DFT results

| formula | space group | case | expt. | functional | remark | result |
|---|---|---|---|---|---|---|
| VAlB4 | Immm | hydrogen at an interstitial site | - | r²SCAN | - | Δμ_tot of the cell upon incorporation of a single H atom 0.22 μB |
| Zr3Co39Ga38(001) | P4/m | - | - | r²SCAN | - | surface formation energy 1.78 J m⁻² |
| ZnGa2GeAs4 | I-42m | - | - | HSE06 | - | calculated E_gap 1.12 eV |
| W6O17 | P2/m | - | - | r²SCAN | - | volume per atom 13.9 Å^3/atom |
| La5YTi6Sb6O36 | C2 | - | - | HSE06 | - | volume per atom 13.3 Å^3/atom |
| Mg3Ni20As6 | Fm-3m | - | - | r²SCAN | - | rigidity modulus 45 GPa; elastic modulus 122 GPa |
| CuAlS2 | P3m1 | - | CuAlS2 (chalcopyrite): band gap 3.5 eV (approximate) | HSE06 | - | calculated E_gap 2.27 eV |
| K10NaLa9H2O18 | C2/m | - | - | r²SCAN | - | volumetric mass density 4.36 g/cc; ΔE vs. competing phases 42 meV per atom; energy of cohesion 5.09 eV atom⁻¹ |
| Hf7AgGa2 | P4/mmm | - | - | r²SCAN | - | net spin moment 0.00 μB per atom |
| CaYGe2 | C2/m | - | - | r²SCAN | - | net spin moment 0.00 μB per atom |
| Mo7S13 | Pmn21 | - | - | r2SCAN+D4 | - | volume per atom 18.3 Å^3/atom |
| Mg3WO6 | Ia-3 | - | - | r²SCAN | - | ΔHf -2.74 eV atom⁻¹ |
| FeW18S35 | P3m1 | - | - | r2SCAN+rVV10 | the magnetic order is undecided | largest site-resolved magnetic moment 3.27 μB; Js 0.05 T; FM stabilisation energy against the most favourable competing order 0.0 meV per magnetic atom |
| ordered Sc0.8In0.2N | R-3m | - | - | r2SCAN+rVV10 | - | volume per atom 11.6 Å^3/atom |
| BaAl2Te4 | P4/nbm | - | - | r2SCAN+rVV10 | - | ΔHf -1.06 eV atom⁻¹ |
| ordered Sr0.5Ca0.5SnO3 | Pmc21 | - | - | r2SCAN+rVV10 | - | net spin moment 0.00 μB per atom |